Simulation summary

Crystal	Symmetry	System	Theory	Result
Sb2B3N3Te2Br2	P321	-	r2SCAN+rVV10	bulk modulus 47 GPa
Sc2Fe3Si	P6_3/mmc	-	DFT (PBEsol)	bulk modulus 156 GPa
ScCrS3	P6_322	(10-10) slab	r2SCAN meta-GGA	surface energy 0.78 J/m²
HfVF6	Fm-3m	-	r2SCAN meta-GGA	bulk modulus 84 GPa
Mn4Rh3Pt	P4/mmm	-	the RPA on a reaction (on r2SCAN's orbitals)	energy to give off solid Mn by the RPA 0.58 eV per Mn atom
Zn2HfO4	Cc	-	r2SCAN meta-GGA	density 7.34 g/cm³; energy above competing phases 52 meV/atom; cohesive energy 5.46 eV/atom
AlOsO4	Cmmm	-	r2SCAN meta-GGA	magnetic moment 0.00 μB per atom
BaNiTe3	P2_1/m	-	r2SCAN meta-GGA	density 6.01 g/cm³; energy above competing phases 82 meV/atom; cohesive energy 3.60 eV/atom; states at Fermi level 0.35 per eV per atom